Calculated properties

At the SCAN+rVV10 level, BaTiP2 (R-3m) (on the lattice of BaHfP2) shows a density of states within about 0.2 eV of the Fermi level of 0.214 states/eV per atom and a mean Fermi velocity of 4.535 10⁵ m/s. At the DFT-LDA level, Li₂BaCrO₄ (No. 121) (parallel spins) shows a volume of 12.3 Å³/atom.